Computed values

amorphous oxide with a metal composition of In:Ga:Zn = 5:1:6, In atom (neighbours O at 2.12, 2.17, 2.20, 2.21 and 2.27 Å; H at 1.87 Å; nearest metal Zn at 2.92 Å; 1.87 Å from the defect) at interstitial H (charge -1; as H on metal; nearest metals In at 1.9 Å, In at 2.1 Å, Zn at 2.7 Å, Zn at 2.9 Å and In at 3.1 Å) / r²SCAN ΔSCF (remark: not checked against measurements; a learned potential made the glass; usually not the lowest form at this charge; without the cell's charged background, about 0.2 eV higher per unit of positive charge) / XPS chemical shift ΔEb of the In 3d level relative to its mean in the defect-free film: -0.16 eV
amorphous In-Ga oxide (In:Ga = 3:1), In atom (with a share of the trapped electrons; neighbours O at 2.12, 2.18, 2.19, 2.22 and 2.29 Å; nearest metal In at 3.07 Å; 2.4 Å from the defect) at an O vacancy (charge 0; the missing O was bonded to 4 In; nearest metals In at 1.7 Å, In at 2.2 Å, In at 2.4 Å, In at 2.8 Å and In at 3.3 Å) / HSE06 ΔSCF on r²SCAN geometries (remark: not checked against measurements; a learned potential made the glass; it may ionize in a larger cell) / XPS chemical shift ΔEb of the In 3d level relative to its mean in the defect-free film: -0.39 eV
amorphous oxide with a metal composition of In:Ga:Zn = 10:1:1, In atom (neighbours O at 2.11, 2.14, 2.15, 2.25 and 2.31 Å; H at 1.87 Å; nearest metal In at 2.95 Å; 1.87 Å from the defect) at interstitial H (charge -1; as H on metal; nearest metals In at 1.9 Å, In at 2.2 Å, Ga at 2.9 Å, Zn at 2.9 Å and In at 3.1 Å) / LAK ΔSCF on r²SCAN geometries (remark: not checked against measurements; a learned potential made the glass; usually not the lowest form at this charge; without the cell's charged background, about 0.2 eV higher per unit of positive charge) / XPS chemical shift ΔEb of the In 3d level relative to its mean in the defect-free film: 0.01 eV
amorphous oxide with a metal composition of In:Ga:Zn = 2:1:3, In atom (neighbours O at 2.13, 2.19, 2.19, 2.22 and 2.23 Å; H at 1.97 Å; nearest metal Zn at 2.96 Å; 1.97 Å from the defect) at an O vacancy holding one H (charge +1; as H on metal; the missing O was bonded to 4 In; nearest metals In at 2.1 Å, In at 2.2 Å, In at 2.4 Å, In at 2.7 Å and Zn at 3.0 Å) / LAK ΔSCF on r²SCAN geometries (remark: not checked against measurements; a learned potential made the glass; without the cell's charged background, about 0.2 eV higher per unit of positive charge) / XPS chemical shift ΔEb of the In 3d level relative to its mean in the defect-free film: -0.24 eV
amorphous InZnO_x (In/Zn = 2/1), In atom (neighbours O at 2.01, 2.10, 2.11 and 2.13 Å; nearest metal In at 3.19 Å; 2.47 Å from the defect) at an O vacancy (charge +2; the missing O was bonded to 4 In; nearest metals In at 2.3 Å, In at 2.4 Å, In at 2.5 Å, In at 2.8 Å and Zn at 3.4 Å) / LAK ΔSCF on r²SCAN geometries (remark: not checked against measurements; a learned potential made the glass; without the cell's charged background, about 0.2 eV higher per unit of positive charge) / XPS chemical shift ΔEb of the In 3d level relative to its mean in the defect-free film: 0.67 eV
all-amorphous HfO₂-on-InGa₃Zn₂O₈ stack, In atom (bonded to 3 O at 2.04 to 2.13 Å and 1 N at 2.31 Å; bonded to the added N; 5.9 Å into the amorphous InGa3Zn2O8 from the other interface) at an O vacancy with added N (charge +1; 6.7 Å into the amorphous InGa3Zn2O8 from the interface) in a stack / PBEsol ΔSCF on HSE06 geometries (remark: atoms' shifts narrowly missed their lab check; one small model of the interface; includes a wider rearrangement of the stack) / defect-induced shift in the In 3d binding energy of the same atom: 0.05 eV / initial-state term of ΔEB(In 3d) relative to the same atom in the defect-free model: 0.15 eV / final-state component of the In 3d CLS vs. the same atom in the defect-free cell: -0.10 eV
amorphous oxide with a metal composition of In:Ga:Zn = 4:1:1, In atom (neighbours O at 2.09, 2.17, 2.18, 2.20, 2.24 and 2.30 Å; nearest metal Ga at 3.13 Å), defect-free, melt-quenched sample 5 / HSE06 ΔSCF on r²SCAN geometries (remark: not checked against measurements; a learned potential made the glass) / XPS chemical shift ΔEb of the In 3d level relative to its mean in the defect-free film: 0.10 eV
amorphous oxide with a metal composition of In:Ga:Zn = 5:1:3, In atom (neighbours O at 2.07, 2.13, 2.14, 2.16 and 2.26 Å; nearest metal Zn at 3.09 Å; 3.61 Å from the defect) at interstitial H (charge +1; as a hydroxyl; nearest metals In at 2.5 Å, In at 2.6 Å, Zn at 2.6 Å, In at 2.7 Å and Zn at 2.7 Å) / LAK ΔSCF on r²SCAN geometries (remark: not checked against measurements; a learned potential made the glass; without the cell's charged background, about 0.2 eV higher per unit of positive charge) / XPS chemical shift ΔEb of the In 3d level relative to its mean in the defect-free film: 0.21 eV
amorphous InZnO_x (In/Zn = 1/5), In atom (with a share of the trapped electrons; neighbours O at 2.18, 2.22 and 2.24 Å; H at 2.45 Å; nearest metal Zn at 2.98 Å; 1.72 Å from the defect) at an O vacancy holding one H (charge -1; as H on metal; the missing O was bonded to 2 In and 1 Zn; nearest metals In at 1.7 Å, Zn at 1.8 Å, In at 2.6 Å, Zn at 2.8 Å and In at 3.0 Å) / HSE06 ΔSCF on r²SCAN geometries (remark: not checked against measurements; a learned potential made the glass; it may ionize in a larger cell; metals trap two of the electrons, and in HSE06 such forms are almost never as stable as charge +1; without the cell's charged background, about 0.2 eV higher per unit of positive charge) / XPS chemical shift ΔEb of the In 3d level relative to its mean in the defect-free film: -0.62 eV
low-density amorphous structure of InGaZnO₄ at 5.24 grams per cubic centimetre, metal atom (of those within 4 Å) whose 1s level changes most at interstitial H (charge +1) / HSE06 ΔSCF on r²SCAN geometries (remark: not checked against measurements; a learned potential made the glass; without the cell's charged background, about 0.2 eV higher per unit of positive charge; most sites include a lasting rearrangement of the glass) / site-averaged In 3d CLS (7 In sites, site BE minus mean In BE in the defect-free film): 0.27 eV / min. ΔBE(In 3d) (7 In sites, vs. mean In BE of the defect-free film): -0.11 eV / In 3d chemical shift with respect to the average In 3d binding energy in the defect-free film, highest of 7 sites where that atom is indium: 0.76 eV
amorphous oxide with a metal composition of In:Ga:Zn = 2:1:2, In atom (neighbours O at 2.04, 2.06, 2.18, 2.19 and 2.22 Å; nearest metal Zn at 3.12 Å; 2.68 Å from the defect) at interstitial H (charge +1; as a hydroxyl; nearest metals Zn at 2.5 Å, In at 2.7 Å, Zn at 2.7 Å, In at 2.8 Å and In at 3.5 Å) / HSE06 ΔSCF on r²SCAN geometries (remark: not checked against measurements; a learned potential made the glass; includes a lasting rearrangement of the glass; without the cell's charged background, about 0.2 eV higher per unit of positive charge) / XPS chemical shift ΔEb of the In 3d level relative to its mean in the defect-free film: 0.46 eV
amorphous InGaO_x (In/Ga = 1/1), In atom (neighbours O at 2.07, 2.08, 2.09 and 2.31 Å; H at 1.83 Å; nearest metal In at 3.28 Å; 1.83 Å from the defect) at an O vacancy holding one H (charge -1; as H on metal; the missing O was bonded to 3 In and 1 Ga; nearest metals Ga at 1.7 Å, In at 2.0 Å, In at 2.4 Å, In at 2.7 Å and In at 2.9 Å) / HSE06 ΔSCF on r²SCAN geometries (remark: not checked against measurements; a learned potential made the glass; the structure isn't a minimum in HSE06; it may ionize in a larger cell; metals trap two of the electrons, and in HSE06 such forms are almost never as stable as charge +1; without the cell's charged background, about 0.2 eV higher per unit of positive charge) / XPS chemical shift ΔEb of the In 3d level relative to its mean in the defect-free film: -0.15 eV
amorphous oxide with a metal composition of In:Ga:Zn = 2:1:1, In atom (with a share of the trapped electrons; neighbours O at 2.17, 2.20, 2.22, 2.24 and 2.32 Å; nearest metal In at 2.78 Å; 3.2 Å from the defect) at interstitial H (charge -1; as a hydroxyl; nearest metals In at 2.4 Å, Ga at 2.5 Å, In at 2.8 Å, In at 2.8 Å and In at 3.2 Å) / LAK ΔSCF on r²SCAN geometries (remark: not checked against measurements; a learned potential made the glass; it may ionize in a larger cell; metals trap two of the electrons, and in HSE06 such forms are almost never as stable as charge +1; includes a lasting rearrangement of the glass; without the cell's charged background, about 0.2 eV higher per unit of positive charge) / XPS chemical shift ΔEb of the In 3d level relative to its mean in the defect-free film: -0.81 eV
amorphous oxide with a metal composition of In:Ga:Zn = 1:3:2, In atom (with a share of the trapped electrons; neighbours O at 2.06, 2.24 and 2.30 Å; nearest metal In at 2.91 Å; 1.34 Å from the defect) at an O vacancy (charge 0; the missing O was bonded to 2 In and 1 Ga; nearest metals In at 1.3 Å, In at 1.8 Å, Ga at 2.9 Å, Zn at 3.3 Å and Zn at 3.5 Å) / HSE06 ΔSCF on r²SCAN geometries (remark: not checked against measurements; a learned potential made the glass) / XPS chemical shift ΔEb of the In 3d level relative to its mean in the defect-free film: -0.26 eV
amorphous oxide with a metal composition of In:Ga:Zn = 1:4:1, In atom (with a share of the trapped electrons; neighbours O at 2.14, 2.23, 2.42 and 2.47 Å; nearest metal Zn at 2.71 Å; 4.24 Å from the defect) at interstitial H (charge -1; as a hydroxyl; nearest metals Ga at 2.4 Å, Zn at 2.5 Å, Ga at 2.8 Å, In at 2.8 Å and Zn at 3.0 Å) / r²SCAN ΔSCF (remark: not checked against measurements; a learned potential made the glass; metals trap two of the electrons, and in HSE06 such forms are almost never as stable as charge +1; without the cell's charged background, about 0.2 eV higher per unit of positive charge) / XPS chemical shift ΔEb of the In 3d level relative to its mean in the defect-free film: -0.68 eV
amorphous InZnO_x (In/Zn = 1/2), In atom (with a share of the trapped electrons; neighbours O at 2.07, 2.12, 2.21 and 2.25 Å; nearest metal Zn at 2.87 Å; 2.32 Å from the defect) at an O vacancy holding one H (charge -1; as H on metal; the missing O was bonded to 3 In and 1 Zn; nearest metals In at 2.2 Å, In at 2.2 Å, Zn at 2.3 Å, In at 2.3 Å and In at 3.1 Å) / LAK ΔSCF on r²SCAN geometries (remark: not checked against measurements; a learned potential made the glass; it may ionize in a larger cell; metals trap two of the electrons, and in HSE06 such forms are almost never as stable as charge +1; without the cell's charged background, about 0.2 eV higher per unit of positive charge) / XPS chemical shift ΔEb of the In 3d level relative to its mean in the defect-free film: -0.61 eV
amorphous InGaO_x (In/Ga = 1/2), In atom (with a share of the trapped electrons; neighbours O at 2.12, 2.14, 2.20 and 2.27 Å; nearest metal In at 2.78 Å; 6.19 Å from the defect) at interstitial H (charge -1; as a hydroxyl; nearest metals Ga at 2.3 Å, Ga at 2.5 Å, Ga at 2.5 Å, Ga at 2.6 Å and In at 3.0 Å) / HSE06 ΔSCF on r²SCAN geometries (remark: not checked against measurements; a learned potential made the glass; metals trap two of the electrons, and in HSE06 such forms are almost never as stable as charge +1; includes a lasting rearrangement of the glass; without the cell's charged background, about 0.2 eV higher per unit of positive charge) / XPS chemical shift ΔEb of the In 3d level relative to its mean in the defect-free film: -0.62 eV
zincblende cadmium telluride, pair made of indium at the cadmium position and chlorine at the tellurium position (In_Cd–Cl_Te), charge 0, atom: In with 3 Te at 3.10 Å and 1 Cl at 3.31 Å, part of the defect / PBEsol ΔSCF on r²SCAN geometries (remark: such values missed their lab check, which had only other elements) / In 3d BE shift referenced to the indium-on-cadmium defect with charge +1: -1.19 eV
amorphous oxide with a metal composition of In:Ga:Zn = 3:2:1, In atom (neighbours O at 2.12, 2.14, 2.15 and 2.19 Å; H at 1.76 Å; nearest metal Ga at 3.15 Å; 1.76 Å from the defect) at interstitial H (charge -1; as H on metal; nearest metals In at 1.8 Å, Zn at 2.1 Å, Ga at 2.7 Å, Zn at 3.1 Å and Ga at 3.5 Å) / HSE06 ΔSCF on r²SCAN geometries (remark: not checked against measurements; a learned potential made the glass; usually not the lowest form at this charge; without the cell's charged background, about 0.2 eV higher per unit of positive charge) / XPS chemical shift ΔEb of the In 3d level relative to its mean in the defect-free film: -0.34 eV
amorphous In-Ga-Zn oxide (In:Ga:Zn = 2:3:1), In atom (neighbours O at 2.00, 2.11, 2.13, 2.30 and 2.36 Å; nearest metal Ga at 3.03 Å; 2.39 Å from the defect) at an O vacancy (charge +2; the missing O was bonded to 2 In and 2 Ga; nearest metals Ga at 2.2 Å, In at 2.4 Å, In at 2.5 Å, Ga at 3.0 Å and Ga at 3.3 Å) / HSE06 ΔSCF on r²SCAN geometries (remark: not checked against measurements; a learned potential made the glass; without the cell's charged background, about 0.2 eV higher per unit of positive charge) / XPS chemical shift ΔEb of the In 3d level relative to its mean in the defect-free film: 0.90 eV
all-amorphous HfO₂-on-InGaZnO₄ stack, In atom (bonded to 4 O at 2.16 to 2.34 Å and 1 Ga at 2.77 Å; 1.9 Å from the defect's centre; 6.3 Å into the amorphous InGaZnO4 from the other interface) at an O vacancy (charge 0; 6.3 Å into the amorphous InGaZnO4 from the interface) in a stack / r²SCAN ΔSCF on HSE06 geometries (remark: atoms' shifts narrowly missed their lab check; one small model of the interface; includes a wider rearrangement of the stack) / defect-induced shift in the In 3d binding energy of the same atom: -0.07 eV
amorphous oxide with a metal composition of In:Ga:Zn = 1:2:1, metal with a share of the trapped electrons at an O vacancy (charge 0) / HSE06 ΔSCF on r²SCAN geometries (remark: not checked against measurements; a learned potential made the glass; some sites include a lasting rearrangement of the glass) / In 3d XPS binding-energy shift from the element's average in the defect-free film (mean over the 4 sites 5-fold coordinated by O): -0.61 eV / site-averaged Zn 2p CLS (5 Zn sites, site BE minus mean Zn BE in the defect-free film): -0.08 eV / min. ΔBE(Zn 2p) (5 Zn sites, vs. mean Zn BE of the defect-free film): -0.54 eV / Zn 2p chemical shift with respect to the average Zn 2p binding energy in the defect-free film, highest of 5 sites where that atom is zinc: 0.35 eV / site-to-site variation (1σ) in the Zn 2p core-level shift across the 5 sites where the atom in question is Zn: 0.37 eV
zincblende indium phosphide, pair made of the phosphorus vacancy and beryllium at the indium position (V_P–Be_In), charge +2, atom: In with 3 P at 2.49 to 2.50 Å, 3.1 Å from the defect / r²SCAN ΔSCF (remark: such values missed their lab check, which had only other elements; one k-point can split like atoms by about 0.3 eV) / In 3d binding energy shift with respect to the pristine bulk: 1.02 eV / initial-state In 3d binding-energy shift with respect to the pristine crystal: 1.07 eV / ΔEB(In 3d) due to final-state effects (vs. the pristine host): -0.05 eV
amorphous In₂O₃ (a-In₂O₃), In atom (neighbours O at 2.10, 2.12, 2.13 and 2.23 Å; H at 1.84 Å; nearest metal In at 3.14 Å; 1.84 Å from the defect) at interstitial H (charge -1; as H on metal; nearest metals In at 1.8 Å, In at 2.0 Å, In at 3.1 Å, In at 3.2 Å and In at 3.2 Å) / r²SCAN ΔSCF (remark: not checked against measurements; a learned potential made the glass; usually not the lowest form at this charge; without the cell's charged background, about 0.2 eV higher per unit of positive charge) / XPS chemical shift ΔEb of the In 3d level relative to its mean in the defect-free film: -0.28 eV
amorphous InZnO_x (In/Zn = 5/1), In atom (neighbours O at 2.07, 2.14, 2.16 and 2.33 Å; H at 1.81 Å; nearest metal Zn at 3.30 Å; 1.81 Å from the defect) at an O vacancy holding two H (charge +2; as one H on metal and a hydroxyl; the missing O was bonded to 3 In; nearest metals In at 1.9 Å, In at 2.2 Å, In at 2.7 Å, In at 3.1 Å and In at 3.3 Å) / HSE06 ΔSCF on r²SCAN geometries (remark: not checked against measurements; a learned potential made the glass; without the cell's charged background, about 0.2 eV higher per unit of positive charge) / XPS chemical shift ΔEb of the In 3d level relative to its mean in the defect-free film: 0.64 eV
amorphous In-Zn oxide (In:Zn = 1:1), In atom (with a share of the trapped electrons; neighbours O at 2.10, 2.13, 2.15 and 2.26 Å; nearest metal In at 2.67 Å; 4.56 Å from the defect) at interstitial H (charge -1; as a hydroxyl; nearest metals In at 2.6 Å, Zn at 2.6 Å, In at 2.6 Å, In at 2.9 Å and Zn at 2.9 Å) / HSE06 ΔSCF on r²SCAN geometries (remark: not checked against measurements; a learned potential made the glass; metals trap two of the electrons, and in HSE06 such forms are almost never as stable as charge +1; includes a lasting rearrangement of the glass; without the cell's charged background, about 0.2 eV higher per unit of positive charge) / XPS chemical shift ΔEb of the In 3d level relative to its mean in the defect-free film: -0.39 eV
amorphous In-Ga-Zn oxide (In:Ga:Zn = 1:1:2), In atom (neighbours O at 2.05, 2.11, 2.17, 2.25, 2.27 and 2.55 Å; nearest metal Zn at 3.14 Å; 2.74 Å from the defect) at interstitial H (charge +1; as a hydroxyl; nearest metals Zn at 2.4 Å, In at 2.6 Å, In at 2.7 Å, Zn at 2.9 Å and Zn at 3.0 Å) / r²SCAN ΔSCF (remark: not checked against measurements; a learned potential made the glass; without the cell's charged background, about 0.2 eV higher per unit of positive charge) / XPS chemical shift ΔEb of the In 3d level relative to its mean in the defect-free film: 0.42 eV
amorphous InZnO_x (In/Zn = 1/3), In atom (with a share of the trapped electrons; neighbours O at 2.13, 2.20, 2.22 and 2.29 Å; nearest metal In at 2.85 Å; 2.49 Å from the defect) at interstitial H (charge -1; as a hydroxyl; nearest metals Zn at 2.5 Å, In at 2.5 Å, Zn at 2.6 Å, In at 2.7 Å and Zn at 2.7 Å) / r²SCAN ΔSCF (remark: not checked against measurements; a learned potential made the glass; it may ionize in a larger cell; metals trap two of the electrons, and in HSE06 such forms are almost never as stable as charge +1; without the cell's charged background, about 0.2 eV higher per unit of positive charge) / XPS chemical shift ΔEb of the In 3d level relative to its mean in the defect-free film: -0.43 eV
amorphous InGaO_x (In/Ga = 2/1), In atom (neighbours O at 2.09, 2.17, 2.18, 2.22 and 2.23 Å; H at 1.94 Å; nearest metal Ga at 3.09 Å; 1.94 Å from the defect) at an O vacancy holding two H (charge +2; as one H on metal and a hydroxyl; the missing O was bonded to 4 In; nearest metals In at 2.1 Å, In at 2.2 Å, In at 2.5 Å, In at 2.6 Å and Ga at 3.6 Å) / r²SCAN ΔSCF (remark: not checked against measurements; a learned potential made the glass; without the cell's charged background, about 0.2 eV higher per unit of positive charge) / XPS chemical shift ΔEb of the In 3d level relative to its mean in the defect-free film: -0.10 eV
amorphous oxide with a metal composition of In:Ga:Zn = 3:1:2, In atom (neighbours O at 2.06, 2.11, 2.17 and 2.19 Å; H at 1.81 Å; nearest metal Zn at 3.01 Å; 1.81 Å from the defect) at an O vacancy holding one H (charge -1; as H on metal; the missing O was bonded to 3 In; nearest metals In at 1.9 Å, In at 2.2 Å, In at 2.2 Å, Zn at 3.5 Å and Zn at 3.5 Å) / r²SCAN ΔSCF (remark: not checked against measurements; a learned potential made the glass; it may ionize in a larger cell; metals trap two of the electrons, and in HSE06 such forms are almost never as stable as charge +1; includes a lasting rearrangement of the glass; without the cell's charged background, about 0.2 eV higher per unit of positive charge) / XPS chemical shift ΔEb of the In 3d level relative to its mean in the defect-free film: -0.20 eV
amorphous oxide with a metal composition of In:Ga:Zn = 3:1:1, In atom (neighbours O at 2.13, 2.13, 2.20, 2.30 and 2.40 Å; H at 1.86 Å; nearest metal Ga at 2.93 Å; 1.86 Å from the defect) at an O vacancy with one H 2.8 Å away (charge -1; as H on metal; the missing O was bonded to 3 In; the metals nearest to the vacant site are In at 1.6 Å, In at 1.8 Å, In at 2.3 Å, In at 3.2 Å and Ga at 3.6 Å) / HSE06 ΔSCF on r²SCAN geometries (remark: not checked against measurements; a learned potential made the glass; it may ionize in a larger cell; metals trap two of the electrons, and in HSE06 such forms are almost never as stable as charge +1; without the cell's charged background, about 0.2 eV higher per unit of positive charge) / XPS chemical shift ΔEb of the In 3d level relative to its mean in the defect-free film: 0.08 eV
amorphous oxide with a metal composition of In:Ga:Zn = 1:1:4, In atom (neighbours O at 2.08, 2.09, 2.12, 2.14 and 2.22 Å; nearest metal Zn at 2.96 Å), defect-free, melt-quenched sample 5 / LAK ΔSCF on r²SCAN geometries (remark: not checked against measurements; a learned potential made the glass) / XPS chemical shift ΔEb of the In 3d level relative to its mean in the defect-free film: -0.05 eV